{"formula": "amorphous Si3N4 with 4.3 F and 4.3 NH per nm²", "case": "etch step (*N)3SiF + H(g) → (*N)2SiF• + *NH (H• breaking the Si-N back bond, from the N side), at a site with one Si that starts bonded to F at 1.58, N at 1.73, N at 1.77 and N at 1.80 Å, whose 1.73 Å bond breaks, 1.16 nm² cell", "xc": "r²SCAN+rVV10", "remark": "one patch of a glass that a learned potential made; one site of one small amorphous model; the saddle covers only a later part of the step; the surface is metastable, as it has a lower form", "N-H distance at the transition state (a bond that the reaction forms) [Å]": 1.02, "scissile Si–N bond length in the transition structure [Å]": 2.83}